Computed values

When Pb5SnSeS5 in Pm is calculated with LDA (remark: doubtful: it includes the strain energy of another functional's geometry), the energy of mixing from Pb5SnS6 and Pb5SnSe6 in the P2/m structure is 7.115 meV/atom.
We ran HSE on Pb5SnSe4S2 in P2/m and found that its energy of mixing from Pb5SnS6 and Pb5SnSe6 in the P2/m structure is 9.838 meV/atom.